Simulation summary

Calculations on cubic HfMnAuRh (F-43m) with GGA-PBEsol yield a maximum local spin moment of 3.902 μB.

Calculations on tetragonal ScInN<sub>2</sub> (P4mm) with HSE yield a theoretical minimum direct energy gap of 1.693 eV.

Calculations on cubic LiCdIrH<sub>6</sub> (F-43m) with GGA-PBEsol yield a compression modulus of 69 GPa.

With GFN1-xTB (tight binding), we obtain for orthorhombic Si<sub>2</sub>CN<sub>4</sub> (Aea2) (+0.5% equibiaxial strain in (001)) a theoretical band-gap energy of 3.8 eV.